Crystal  Space group  System  Functional  Remark  Result
silicon  Fd-3m, No. 227  interstitial B at the Frank partial of vacancy type, Burgers vector 1/3⟨111⟩, line along ⟨110⟩, fault plane (111), core structure: 5/7 ring, with every atom fourfold, one defect per 15.4 Å of line  dielectric-dependent r2SCAN hybrid on r2SCAN geometries  the same calculation in r2SCAN missed its lab check  binding energy to the dislocation (positive if they attract, Fermi level at mid-gap, charge -1 at the core and +1 in the bulk) 2.37 eV
rhombohedral LaAlO3  R-3c  Hf on Al's site next to N on O's site, in its lowest form at each charge  DFT-r2SCAN  rough, as the host's stress is far from linear; not checked against measurements  relaxation volume (charge 0) 17.9 Å³; slope of the formation energy with tensile biaxial strain in the (001) plane (charge 0) -362 meV/%; slope of the formation energy with tensile strain under uniaxial stress along [100] (charge 0, minimum over orientations) -116 meV/%; slope of the formation energy with tensile strain under uniaxial stress along [100] (charge 0, maximum over orientations) -15 meV/%
amorphous Ga-Zn mixed oxide with a molar Ga-to-Zn ratio of 2:1  -  Zn atom (bonded to 4 O; 3.49 Å from the defect) at an O vacancy with one H 4.1 Å away (charge -1; as H on metal; the missing O was bonded to 2 Ga and 1 Zn; the metals nearest to the vacant site are Zn at 1.3 Å, Ga at 1.4 Å, Ga at 2.5 Å, Ga at 3.3 Å and Ga at 3.7 Å)  HSE06 on r2SCAN geometries  such values missed their lab check; a learned potential made the glass; metals trap two of the electrons; includes a lasting rearrangement of the glass  quadrupole coupling C_Q of ⁶⁷Zn 25.6 MHz
manganese at the coincidence interface joining Ir(111) to a graphene bilayer  -  one solute in every 0.83 nm², 13:16 surface cells coincident, 13.9° twist, graphene lattice strained by -0.5% and -0.5%  RPBE+D4  not checked against measurements; an idealized interface, with no sites tried inside the graphene  segregation energy from a substitutional site in bulk Ir (negative if bound) (most stable site) -0.29 eV